Al_i at the (11-21) twin boundary in WC-type TaN, 1 solute atom per 0.66 nm²
functional: r2SCAN
remark: not checked against measurements
segregation energy at the most stable site, relative to an interstitial site in bulk TaN (negative = favourable): -5.71 eV